Calculated properties

formula, space group, functional, remark, result
orthorhombic La₃RuSn₂, Pnma, r²SCAN, -, formation energy -0.7 eV/atom
tetragonal Ba₂Ga₃Pt₄Si, P4̄m2, r²SCAN, -, states at the Fermi level 0.54 per eV per atom
LaAuGa, C2/m, r²SCAN, -, mean Bader basin volume (La) 22.3 Å³; mean Bader basin volume (Au) 27.4 Å³; mean Bader basin volume (Ga) 20.9 Å³
monoclinic Si₂SrZn₂, P2₁/m, r²SCAN, -, mean Bader basin volume (Sr) 18.1 Å³; mean Bader basin volume (Zn) 16.1 Å³; mean Bader basin volume (Si) 22.5 Å³
orthorhombic Br₂CrO₂V, Pmm2, r2SCAN+U+rVV10, -, energy above hull 43 meV/atom; density 4.60 g/cm³
Y3PdPt8, R3m, r²SCAN, "metallic, and in good metals electrons carry most of the heat", bulk over shear modulus 2.44; longitudinal sound speed 4.27 km/s; transverse sound speed 2.20 km/s; mean sound speed 2.46 km/s; Debye temperature 279 K; minimum lattice thermal conductivity 0.70 W/(m K)
orthorhombic IrLaNi, Imma, r²SCAN, -, absorption of a small sphere in water (400 to 700 nm) 13 μm²/μm³; absorption of a small sphere in water (700 to 1350 nm) 3.2 μm²/μm³
orthorhombic C₁₀H₆O₄, Fdd2, r2SCAN+rVV10, -, formation energy -0.2 eV/atom